Computed values

## Mo2 Nb1 S8 W1 in Pmm2, at 6 GPa
LDA results
remark: doubtful
DOS within ~0.4 eV of E$_{F}$: 0.233 states/eV per atom

## Cu1 Fe2 O6 Sr3 in P4/mmm, +1.6% biaxial strain in the (001) plane
vdW-DF2 results
DOS within ~0.4 eV of E$_{F}$: 0.400 states/eV per atom
DOS spin polarization near E$_{F}$: -61.94 %
maximum atom-resolved spin moment: 2.931 μ_B